First-principles data

## H₂O₂-induced Ge–Si bond oxidation with F⁻ participation in aqueous medium for a cluster mimicking SiGe (Ge(OH)₃-SiH₃), 3 further explicit waters, etchant at 1 mol/L, its parts already together, multistep oxidation
PBE0-D3(BJ)/SMD//B3LYP-D4 results
remark: this method missed its lab check; B3LYP-D4 and ωB97M-V disagree, so the saddle may be misplaced; ωB97M-V's barriers for Ge and SiGe are far above those from measured etch rates
Gibbs energy of activation at 25 °C taken as the largest increase from the reactants or any preceding minimum: 72.7 kJ/mol
log10 of the per-bond transition state theory rate in s⁻¹ at 25 °C with 1 M preformed etchant complex: 0.1

## Ge-Ge bond oxidation by aqueous H₂O₂ in wet etching of germanium (modeled as a Ge(GeH₃)(OH)F-GeH₃ cluster), 3 further explicit waters, etchant at 1 mol/L, multistep oxidation
PBE0-D3(BJ)/SMD//B3LYP-D4 results
remark: this method missed its lab check; ωB97M-V's barriers for Ge and SiGe are far above those from measured etch rates
Gibbs energy of activation at 25 °C taken as the largest increase from the reactants or any preceding minimum: 104.6 kJ/mol
lg(k/s⁻¹) per bond from Eyring theory at 25 °C and c(etchant) = 1 mol/L: -5.5

## RhAl (Pm-3m), Cd migration by the vacancy mechanism, on Al's site, paired with a vacancy of Al
DFT (r2SCAN) results
Bader charge of Cd in the lowest-energy configuration: 0.33 e
local magnetic moment on Cd in the most stable configuration: 0 μ_B
relaxation volume in the lowest-energy state: 0.6 Å^3
shortest Cd–Rh interatomic distance in the most stable configuration: 2.64 angstrom
shortest Cd–Al interatomic distance in the most stable configuration: 2.97 angstrom

## transition state of the gas-phase abstraction Ru(chd)(CO)3 + Br → Ru(cyclo[CH2CHCHCHCHCH])(CO)3 + HBr, doublet path; chd: 1,3-cyclohexadiene
ωB97X-D3(BJ) results
interatomic distance R(C-H) of the cleaving bond: 1.50 angstrom
Mayer bond order for the C-H bond being cleaved: 0.34
interatomic distance R(Br-H) of the incipient bond: 1.58 angstrom
MBO(Br···H) for the bond being formed: 0.68

## zinc blende BN, nitrogen self-interstitial (Nᵢ), charge +1, D2d symmetry, local vibrational mode: the only one, mainly a stretch of N-N
PBEsol at r2SCAN's lattice results
harmonic wavenumber ν̃: 1677 cm-1

## TiC (Fm-3m), interstitial Cr
DFT (r2SCAN) results
q_Bader(Cr): 0.90 e
magnetic moment on the Cr atom: 0 μ_B
defect relaxation volume: 20.4 Å^3
minimum Cr-C distance: 1.84 angstrom
minimum Cr-Ti distance: 2.25 angstrom

## the aqueous cleavage of the Sn-O bond of Sn(CH3)(OH)2-OSn(OH)2CH3 (a cluster model of a tin-oxo resist) by HCl, 3 further explicit waters, etchant at 1 mol/L, its parts already together, a path on which the metal first binds the new group
LC-ωPBE-D3(BJ)/SMD//B3LYP-D4 results
remark: this method missed its lab check; the change with temperature is unreliable; the vibrations don't confirm a saddle; the metal has fewer neighbors than in many solids, so may react far more easily than its film; the metal may hold too few waters; ωB97M-V's barriers on metals are below measured ones; forms with a further bridge, which can be much lower, were left out
log10 of the per-bond transition state theory rate in s⁻¹ at 80 °C with 1 M preformed etchant complex: 10.3

## decomposition step of surface-bound cyclic CCCH₂CH₂CCHCH₂CH to cyclic CCCH₂CH₂CCCH₂CH plus adsorbed H on Ir(100)
optB88-vdW//rev-vdW-DF2 results
remark: the same calculation in rev-vdW-DF2 missed its lab check
forward barrier E_a,fwd, referenced to the adsorbed reactant: 0.26 eV